DFT results

bare W(110), tetrakis(dimethylamido)hafnium adsorbed on a full inhibitor layer of dichlorodimethylsilane (bound by SiMe2Cl2 → SiC2H6* + 2 Cl*; 2.0 per nm²), less one molecule per cell,, 1.48 nm² cell | rev-vdW-DF2//r²SCAN+rVV10 (remark: not checked against measurements) | E_ads of the molecule (negative = bound) -0.86 eV
amorphous SiO2 surface bearing 4.1 OH groups per nm², MoCl5 adsorbed on a full inhibitor layer of (dimethylamino)dimethyl(3,3,3-trifluoropropyl)silane (bound by SiMe2(C2H4CF3)(NMe2) + H* → SiC5H10F3* + C2H7N; 2.1 per nm²), less one molecule per cell,, 1.45 nm² supercell | HSE06-D3(BJ)//r²SCAN+rVV10 (remark: not checked against measurements; one patch of a glass that a learned potential made; the slab has a lower form) | E_ads of the molecule (negative = bound) -0.96 eV
clean TiN(100) surface, bis(ethylcyclopentadienyl)ruthenium adsorbed on a full inhibitor layer of pyrrole (bound by pyrrole → C4H4N* + ½ H2; 3.9 per nm²), 1.78 nm² supercell | rev-vdW-DF2//r²SCAN+rVV10 (remark: not checked against measurements; its electronic state is in doubt) | E_ads of the molecule (negative = bound) -0.60 eV
pristine Ru(0001), hydridodimethylaluminium adsorbed, 1.01 nm² supercell | RPBE//r²SCAN+rVV10 (remark: not checked against measurements) | E_ads of the molecule (negative = bound) -1.30 eV
a-HfO2 (6.7 OH/nm²) after dissociative adsorption of WCl5 into WCl4* and Cl*, H2 adsorbed, 1.19 nm² supercell | r²SCAN+rVV10 (remark: not checked against measurements; one patch of a glass that a learned potential made) | E_ads of the molecule (negative = bound) -0.06 eV
pristine Cu(111), (2,4-dimethylpentadienyl)(ethylcyclopentadienyl)ruthenium adsorbed on a full inhibitor layer of butanethiol (bound by BuSH → C4H9S* + ½ H2; 6.1 per nm²), 1.48 nm² supercell | rev-vdW-DF2//r²SCAN+rVV10 (remark: not checked against measurements) | E_ads of the molecule (negative = bound) -0.40 eV
silicon (100)-(2×1) surface in which every dimer carries one NH2 group and one hydrogen atom (NH2 always on the same side of the row), tetrakis(dimethylamido)hafnium adsorbed on a full inhibitor layer of butanethiol (bound by BuSH + NH2* → C4H9S* + NH3; 3.4 per nm²), 1.18 nm² supercell | optB88-vdW//r²SCAN+rVV10 (remark: not checked against measurements) | E_ads of the molecule (negative = bound) -0.92 eV